* trigonal CdSb$_{2}$O$_{6}$ in P$\bar{3}$1m, #162: DFT-r2SCAN V/N 12.9 Å^3/atom
* orthorhombic Ca$_{3}$In$_{2}$O$_{6}$ in Pmc2$_{1}$, #26: G0W0 with spin-orbit coupling calculated bandgap 4.37 eV